r²SCAN gives the (010) surface of Ca16RuSi7O32 in P1 (remark: may be polar) a surface energy γ of 1.1 J/m^2.

r2SCAN+rVV10 predicts that weberite calcium pyroantimonate has a total magnetic moment per atom of 0.0 Bohr magnetons per atom.

r²SCAN predicts that monoclinic silicon arsenide has an E_f of -0.1 eV atom⁻¹.

PBEsol predicts that the (211) surface of tetragonal Mo5Si3 in I4/mcm has a surface energy γ of 2.7 J/m^2.

PBEsol gives monoclinic Zr4Ta2C5 in C2/m, No. 12 a bulk modulus B of 227 GPa.

HSEsol gives orthorhombic Zn16Be16OTe31 in Imm2, No. 44 a theoretical E_gap of 2.5 eV.

r2SCAN+rVV10 gives a rhombohedral Sc2SiTe(10-14) slab in R-3m, No. 166 a work function φ of 4.3 eV.

r2SCANh predicts that Ca7ZnGe16O40 in Cm has a theoretical E_gap of 4.6 eV.

HSE06+D3 predicts that orthorhombic MgInBr3 in Pnma, No. 62 has a theoretical E_gap of 2.3 eV.

the study of adsorption in HSE06+D4 (starting from r2SCAN's structures) predicts that an orthorhombic Mg4MnO5(010) slab in Immm, No. 71 has a HSE06-D4 adsorption energy of OH of 0.47 eV.

r²SCAN predicts that orthorhombic La3BiO6 in Ibca, No. 73 has an E_f of -3.1 eV atom⁻¹.

r2SCAN+rVV10 predicts that ScZr2Sb in P42/mmc has an E_f of -0.5 eV atom⁻¹.

HSE06 gives tetragonal ThGeO4 (thorium germanate) in I41/a, No. 88 a theoretical minimum direct band gap of 6.12 eV.

the study of doping limits (r2SCAN+rVV10, against HSE06's band edges) gives monoclinic ZnAlSiSb3 in Cm, No. 8 an n-type pinning energy below the CBM of 0.43 eV and a p-type pinning level E_pin − E_VBM of -0.29 eV.

r2SCAN+U+rVV10 predicts that rhombohedral Hg2NiTeO6 in R-3, No. 148 has a bulk modulus B of 162 GPa.

r²SCAN predicts that TiTe in P63/mmc has a bulk modulus B of 59 GPa.